Calculated properties

Crystal, Symmetry, System, Theory, Calculated band gap [eV]
anticotunnite sodium sulfide(010) surface, -, t_film = 8.6 Å, PBE, 1.90
Cd3Se2S, "Cc, No. 9", -, r2SCANh, 1.75